Calculated properties

HISS predicts that the (100) surface of WRh3 (space group Pmmn) (4.3 Å film) has a work function of 5.0 eV.

DFT (PBEsol) predicts that the (010) surface of Sr3Au4Al2 (space group C2/m) (6.9 Å film) has a work function of 3.2 eV.

hybrid DFT (HSE06) predicts that the (001) surface of PbTe2 (space group Pa-3) (3.8 Å film) (remark: doubtful) has a work function of 4.1 eV.

DFT (LDA) predicts that a (10$\bar{1}$0) slab of Pd$_{2}$AgSn$_{2}$ (space group P$\bar{3}$m1) (thickness t = 11.8 Å) has a work function of 4.9 eV.